First-principles data

Task: estimate the a mean-field microkinetic model on optB88-vdW//rev-vdW-DF2 (worse than guessing on published processes) result for thermal ALD of RhAl on Al/Rh-terminated RhAl(110) from Rh(Me-amd)(CO)2, then Al(C2H5)3 (doses: 10 Pa for 2 s then 100 Pa for 10 s, with 5 s purges, Me-amd: N,N'-dimethylacetamidinate) (remark: this model missed its lab check; growth from the precursor alone may be false; the precursor already loosens a ligand as it lands; the model has no sink for the precursor's carbon, so any that stays limits growth; unlimited, CVD-like growth from an endless supply of gas, off the film's composition, with solid C favoured).
Answer: net growth per cycle (GPC) of Al at 100 °C 0.00 atoms/nm², net growth per cycle (GPC) of Rh at 100 °C 2.6 atoms/nm², net growth per cycle (GPC) of Al at 200 °C 0.54 atoms/nm², net growth per cycle (GPC) of Rh at 200 °C 280 atoms/nm², net growth per cycle (GPC) of Al at 300 °C 94 atoms/nm² and net growth per cycle (GPC) of Rh at 300 °C 7500 atoms/nm²

Q: What does r²SCAN+rVV10 give for single Zr atom on freestanding 1H-MoSe2 monolayer with an Se divacancy formed by removing the top and bottom Se atoms of one column (remark: not checked against measurements; leaving the opening costs more)?
A: The cross-layer diffusion barrier starting at the landing site is 2.34 eV.

Q: What does DFT (LDA) give for polar orthorhombic HfO2 (space group 29) with cation-site Sc at 6.25% and compensating O vacancies on 1.56% of the O sublattice ((001) film, -1% epitaxial strain, one Hf30Sc2O63 SQS supercell) (remark: not checked against measurements)?
A: The mean static relative permittivity at constant strain is 20.3, the film k value (static, out-of-plane, fixed strain) is 21.1, the direction-averaged optical permittivity is 5.13, the static dielectric constant along the long a axis at fixed strain is 18.2, the low-frequency dielectric constant along [010], clamped cell is 21.7 and the clamped static relative permittivity along the polar axis c is 21.1.

Task: estimate the r²SCAN ΔSCF on r²SCAN+rVV10 geometries result for a Cl atom (in Cl2H2MoO2; bonded to Mo) of the adsorbed product of the step O-MoCl3(OH)* + H2O → O-MoCl2(OH)2* + HCl (earlier: MoCl5 binds at O-H and loses Cl as HCl, then H2O replaces the grafted group's Cl with OH, releasing HCl) on α-cristobalite SiO2(101) with 4.9 single silanols per nm² (coverage 0.61 per nm²) (remark: not checked against measurements; the product may have lower forms).
Answer: Cl 2p3/2 binding energy shift relative to Cl bonded to H in gas-phase HCl -2.20 eV, Cl 2p3/2 binding-energy shift excluding final-state relaxation, relative to Cl bound to H in gaseous HCl 0.14 eV and Cl 2p3/2 BE shift due to final-state effects, referenced to Cl bound to H in HCl vapor -2.34 eV